We ran transition-state theory on rev-vdW-DF2//r2SCAN+rVV10 (no better than guessing on published processes) on the initial uptake of tris(dimethylamino)silane with no inhibitor on clean copper (111) versus OH-terminated amorphous SiO₂ (4.1 OH/nm²) (partial pressure of the precursor: 10 Pa) (remark: this method missed its lab check on sticking probabilities; first steps on ideal surfaces, not a film's selectivity; one patch of a glass that a learned potential made; the slab has a lower form; this approach missed its lab check on selectivity; uptake on Cu(111) may be too high) and found that its log10 of the uptake selectivity for Cu(111) over SiO₂ (ratio of rates) at 150 °C is 2.6, its log10 of the uptake selectivity for Cu(111) over SiO₂ (ratio of rates) at 250 °C is 2.6 and its log10 of the uptake selectivity for Cu(111) over SiO₂ (ratio of rates) at 350 °C is 2.4.